Calculated properties

Within DFT (r2SCAN), a neutral Mn antisite on the Sb site (4-fold site) in CaMnSb2 in P4/nmm, no. 129 (32-atom simulation cell) (remark: not the ground state; doubtful) is found to have a N(E) within ~0.4 eV of EF of 0.367 states/eV per atom and a net μ_spin per cell of 39.76 Bohr magnetons.
Within DFT-PBEsol, Re substituting for V in A15 V3Pd in Pm-3n (1 in 24) is found to have a N(E) within ~0.4 eV of EF of 1.309 states/eV per atom.
Within PBEsol+U, Mg substituting for Sr in infinite-layer SrCuO2 in P4/mmm (1 in 8) is found to have a N(E) within ~0.4 eV of EF of 0.210 states/eV per atom.
Within MS2, MgAu6Ag in P-6m2, no. 187 is found to have a N(E) within ~0.4 eV of EF of 0.306 states/eV per atom.
A neutral Sr vacancy in SrCa2YPt in P4/mmm (30-atom cell) was studied in WC, where its N(E) within ~0.4 eV of EF equals 0.732 states/eV per atom.
Within DFT (LDA), neutral interstitial H in CaLaN4 in C2, no. 5 (24-atom simulation cell) is found to have a N(E) within ~0.4 eV of EF of 0.415 states/eV per atom.
La2IrRh2Hg in C2/m, no. 12 was studied in r2SCAN+SOC, where its N(E) within ~0.4 eV of EF equals 0.646 states/eV per atom.
A neutral Sr monovacancy in SrHgSn in Cmc2_1, no. 36 (24-atom simulation cell) was studied in vdW-DF3-opt1, where its N(E) within ~0.4 eV of EF equals 0.306 states/eV per atom.
An Al atom occupying a Pt lattice site in Y2PtSi3 in P6/mmm, no. 191 (sublattice concentration 1/4) was studied in DFT-PBEsol, where its N(E) within ~0.4 eV of EF equals 0.314 states/eV per atom.
Within DFT (r2SCAN), Ti4CrCN4 in C2/m, no. 12 (remark: not the ground state) is found to have a N(E) within ~0.4 eV of EF of 0.375 states/eV per atom, a spin polarisation of the electronic states near the Fermi level of 8.06 % and a largest atomic spin magnetic moment of 2.509 Bohr magnetons.
Within GAM, La4IrO7 in C2/m, no. 12 is found to have a N(E) within ~0.4 eV of EF of 0.230 states/eV per atom.
A Se atom occupying an O lattice site (next to 4 Ca) in Ca2Ru2O7 in I4_1/amd, no. 141 (sublattice concentration 1/28) was studied in vdW-DF3-opt2, where its N(E) within ~0.4 eV of EF equals 0.571 states/eV per atom.
Within DFT (r2SCAN), Bi substituting for Ge (next to 5 Ge, 2 Ta and 3 W) in Ta2WGe6 in C222 (1 in 24) is found to have a N(E) within ~0.4 eV of EF of 0.325 states/eV per atom.
Within DFT (r2SCAN), a Sn atom occupying a Fe lattice site in cubic BaFeO3 (sublattice concentration 1/8) is found to have a N(E) within ~0.4 eV of EF of 0.151 states/eV per atom, a spin polarisation of the electronic states near the Fermi level of 38.10 %, a net μ_spin per cell of 28 Bohr magnetons and a largest atomic spin magnetic moment of 3.560 Bohr magnetons.
Within hybrid DFT (HSE06), the neutral Al self-interstitial in La2AgAl7 in P-4m2, no. 115 (30-atom simulation cell) is found to have a N(E) within ~0.4 eV of EF of 0.362 states/eV per atom.
Within hybrid DFT (HSE06), a neutral N monovacancy (site 2 of 2) in Ti3CN2 in P4/nmm, no. 129 (48-atom simulation cell) is found to have a N(E) within ~0.4 eV of EF of 0.257 states/eV per atom.
Zn substituting for Ni (6-fold site) in Ti4Ni7Ge6 in Im-3m (1 in 14) was studied in DFT (r2SCAN), where its N(E) within ~0.4 eV of EF equals 0.842 states/eV per atom.
Ti2PtNiAl2 in P-6m2 was studied in TM, where its N(E) within ~0.4 eV of EF equals 0.811 states/eV per atom.
Pd substituting for Pt in PtCuAl in P-3m1 (1 in 12) was studied in DFT (r2SCAN), where its N(E) within ~0.4 eV of EF equals 0.324 states/eV per atom.
Within r2SCAN+rVV10, a Cu atom occupying a Ni lattice site (site 2 of 3) in Y2Ni4ZnAs3 in C222, no. 21 (sublattice concentration 1/12) is found to have a N(E) within ~0.4 eV of EF of 0.483 states/eV per atom.
Within hybrid DFT (HSE06), MnGaAl in Amm2 is found to have a N(E) within ~0.4 eV of EF of 0.301 states/eV per atom, a spin polarisation of the electronic states near the Fermi level of -12.17 % and a largest atomic spin magnetic moment of 3.171 Bohr magnetons.
Within MS-PBEl, Sc4C2SbTe in P-6m2, no. 187 is found to have a N(E) within ~0.4 eV of EF of 0.311 states/eV per atom.
Within DFT-PBEsol, a neutral Se monovacancy (site 3 of 4) in RbTi5Se8 in C2/m, no. 12 (28-atom simulation cell) (remark: doubtful: it relaxed to a cell whose proportions differ from the given one's by over 8%) is found to have a N(E) within ~0.4 eV of EF of 0.777 states/eV per atom.
Sr6AlGaO2 in Fm-3m was studied in HSE12, where its N(E) within ~0.4 eV of EF equals 0.552 states/eV per atom and its ω_max(Γ) of the simulation cell equals 295.7 cm^-1.
Within DFT-PBEsol, a neutral Pt vacancy (next to 1 Mn and 11 Pt) in MnPt8 in I4/mmm (27-atom cell) is found to have a N(E) within ~0.4 eV of EF of 1.169 states/eV per atom, a spin polarisation of the electronic states near the Fermi level of 23.20 % and a largest atomic spin magnetic moment of 3.635 Bohr magnetons.
A neutral Ta antisite on the Zr site in Hf3Zr3TaN8 in R-3m, no. 166 (30-atom simulation cell) was studied in hybrid DFT (HSE06), where its N(E) within ~0.4 eV of EF equals 0.251 states/eV per atom.
Sb substituting for Pd (site 2 of 2) in D024 TiPd3 in P63/mmc (1 in 36) was studied in DFT (r2SCAN), where its N(E) within ~0.4 eV of EF equals 0.687 states/eV per atom.
Within OFR2, a Cd atom occupying a Nb lattice site in Cr3Si-type Nb3Al (sublattice concentration 1/24) is found to have a N(E) within ~0.4 eV of EF of 1.028 states/eV per atom.
A neutral S monovacancy (next to 2 Sn and 1 V) in VSnS4 in P2/c, no. 13 (24-atom simulation cell) was studied in r2SCAN+D3(BJ), where its N(E) within ~0.4 eV of EF equals 0.233 states/eV per atom, its spin polarisation of the electronic states near the Fermi level equals 92.76 %, its net μ_spin per cell equals 6 Bohr magnetons and its largest atomic spin magnetic moment equals 1.629 Bohr magnetons.
TaNb2WP4 in Pmm2 was studied in AM05 (remark: doubtful: the average over energy may be far from the value at the Fermi level itself, and can even change the other way), where its N(E) within ~0.4 eV of EF equals 0.332 states/eV per atom.
Within r2SCAN+SOC, a neutral Y antisite on the vanadium site in Y2VIr3 in R-3m, no. 166 (24-atom simulation cell) is found to have a N(E) within ~0.4 eV of EF of 0.535 states/eV per atom.
Within DFT (r2SCAN), a neutral B interstitial in Ti3NbRu4 in P4/mmm (32-atom cell) is found to have a N(E) within ~0.4 eV of EF of 0.366 states/eV per atom.